Computed values

Pd₃Fe₇ (space group C2/m), spins ferromagnetic by HSE -> theoretical energy band gap 0.0 eV